| Crystal | Case | Method | Remark | Bader charge of the reacting W atom at the transition state [e] | Bader charge of the reacting Si atom at the transition state [e] | Bader charge of the reacting C atom at the transition state [e] |
|---|---|---|---|---|---|---|
| W(110) (clean surface) | reaction 2 SiC4H11O3* → SiC4H10O3* + C4H10 + SiH2O3* at a full inhibitor layer of butyltrihydroxysilane (bound by Si(nBu)(OH)3 → SiC4H11O3* + ½ H2; 5.4 per nm²), 1.48 nm² periodic slab model | r²SCAN+rVV10 | other bonds change too | 0.30 | 2.60 | -0.51 |